## Zn2NBr (space group Pna2_1, no. 33)
r²SCAN+rVV10 results
magnetic moment per atom: 0.00 Bohr magnetons per atom

## HgP (mercury phosphide) (space group R-3m, no. 166)
r2SCAN results
remark: with spin-orbit coupling
energy relative to competing phases: 59 meV atom⁻¹

## LuIn2 intermetallic (space group Cmmm, no. 65), face: (0 1 0)
r²SCAN+rVV10 results
minimum surface energy among terminations of the (010) plane: 1.12 J/m^2

## Sr2PO3N (space group Pnma, no. 62)
r²SCAN+U ΔSCF, scaled to measurement results
estimated energy of the first Ce³⁺ 4f–5d absorption band: 3.60 eV